When tetragonal ZrTaSn (I4/mmm) is calculated with r2SCAN, the EFG Vzz (Zr) is -6.74 ×10²¹ V/m², the asymmetry parameter of the electric field gradient at Zr is 0.00, the abs(CQ) for Zr is 28.7 MHz, the highest NQR transition frequency for Zr is 8.61 MHz, the EFG Vzz (Ta) is -13.2 ×10²¹ V/m² and the asymmetry parameter of the electric field gradient at Ta is 0.07.